Simulation summary

* Al5Cu2RuAgNi (Cm): r2SCAN formation energy per atom -0.30 eV/atom
* potassium palladium telluride K2PdTe2 (Cmc2_1): r2SCAN formation energy per atom -0.93 eV/atom
* CuNi2Te2S4 (Cm): r2SCAN+D3(BJ) formation energy per atom -0.23 eV/atom
* TlGeVCl6 (P312): N12 (remark: doubtful: it includes the strain energy of another functional's geometry) formation energy per atom -1.00 eV/atom
* intermetallic Y4CoNi2Ga (Pmm2): r2SCAN formation energy per atom -0.37 eV/atom
* La3AuGa3Ge2 (P-62m): N12 (remark: doubtful: it includes the strain energy of another functional's geometry) formation energy per atom -0.76 eV/atom
* NiCs2Po2 (Immm): r2SCAN+rVV10 (remark: doubtful: it includes the strain energy of another functional's geometry) formation energy per atom -0.63 eV/atom
* Ge3Si2C (P3m1): HSE06 (remark: doubtful: it includes the strain energy of another functional's geometry) formation energy per atom 0.44 eV/atom
* CaGe2P2 (R-3m): rVV10 formation energy per atom -0.49 eV/atom
* intermetallic Mg3Y2Cu2 (Cmmm): PBEsol formation energy per atom -0.17 eV/atom
* KSrBr3 (Cmcm): r2SCAN+rVV10 formation energy per atom -2.43 eV/atom
* tin platinum selenide Sn2PtSe6 (P-31m): r2SCAN+rVV10 formation energy per atom -0.47 eV/atom
* hafnium cobalt silicide Hf3CoSi3 (C2/m): MACE-MPA-0 (machine-learned potential) formation energy per atom -0.85 eV/atom
* CaAuAgIn (F-43m): SG4 formation energy per atom -0.43 eV/atom
* intermetallic VCoPtPd (I-4m2): PBEsol (remark: doubtful) formation energy per atom -0.27 eV/atom
* SrAu3 (R-3m): AM05 formation energy per atom -0.46 eV/atom